Computed values

compound; space group; case; theory; remark; result; lab value
trigonal AlGaInN3; P3m1; -2.4% biaxial strain in the (0001) plane; HSE06@PBE; -; calculated band gap 1.9 eV; -
ZnO; F-43m; +2% biaxial strain in the (111) plane; HSE06@PBE; -; calculated smallest direct gap 2.348 eV; unstrained ZnO (zinc blende, F-43m): band gap 3.27 eV
rock-salt TaC; Fm-3m; -; GGA-PBEsol; -; "density of states within about 0.2 eV of the Fermi level 0.312 states/eV per atom; mean Fermi velocity 9.621 10⁵ m/s; shear modulus (Hill average) 232.8 GPa; Young's modulus (Hill average) 570.8 GPa; elastic constant C11 782.0 GPa; elastic constant C12 130.1 GPa"; shear modulus 220 GPa (B1, 300 K), Young's modulus 560 GPa, C11 595 GPa (B1, single crystal, ultrasonics), C12 150 GPa (B1, single crystal, neutron data)
VWN; P4/nmm; -; PET-MAD-S 1.6 (machine-learned potential); -; "shear modulus (Hill average) 115.5 GPa; Young's modulus (Hill average) 303.7 GPa; elastic constant C11 447.7 GPa; elastic constant C12 270.4 GPa; elastic constant C13 145.8 GPa; elastic constant C33 451.7 GPa"; -
hexagonal Nb2CAs; P63/mmc; on the lattice of Nb2CSn; GGA-PBEsol; -; "mean distance to the nearest neighbour 2.399 Å; mean distance from the As site to its 12 nearest neighbours 3.062 Å"; -
D022 Al3Nb; -; -; r²SCAN; doubtful; phonon-limited resistivity at 300 K 22 μΩ cm; -
RuOsSi2; P4/mmm; -; LDA; -; "density of states within about 0.4 eV of the Fermi level 0.150 states/eV per atom; energy of mixing from OsSi and RuSi in the Pm-3m structure 2.527 meV/atom"; -
rhombohedral Sb; R-3m; at 1.5 GPa; GGA-PBEsol; -; calculated band gap 0.0 eV; Sb (amorphous) at ambient pressure: band gap 0.1 eV
tetragonal AgZr2; I4/mmm; -; r²SCAN; without LO-TO splitting; top optical phonon 206 cm-1; -
rock-salt HfN; Fm-3m; -; PET-OMAD-S (machine-learned potential); -; "Poisson's ratio (Hill average) 0.248; longitudinal speed of sound in a polycrystal 5.822 km/s; transverse speed of sound in a polycrystal 3.369 km/s; elastic Debye temperature 495.1 K"; Poisson's ratio 0.25 (cubic), Debye temperature 421 K (B1, calorimetric, computed per mole of metal atoms only, low-temperature specific heat)
cubic CdY; Pm-3m; -; GGA-PBEsol; -; "lattice constant a 3.689 Å; density 6.661 g/cm³; mean distance to the nearest neighbour 3.194 Å"; a = 3.719 Å (CsCl type, 298 K)
orthorhombic PbGe3O8; Immm; -; GGA-PBE; -; energy of formation -1.3 eV/atom; -